First-principles data

Calculations on Au on a lattice site paired with a F interstitial in diamond cubic Si (charge 0, spin 1, about Cs symmetry, nucleus: Si with 3 Si at 2.33 to 2.34 Å and 1 Au at 2.43 Å, with the most spin, mean of 3 alike) with HSE06 hybrid DFT (remark: the ground state is unsure; the isotropic part lacks core polarization) yield an A_iso(²⁹Si) of -49.0 MHz and an A_dip(²⁹Si) (A∥ = A_iso + 2A_dip) of -17.7 MHz.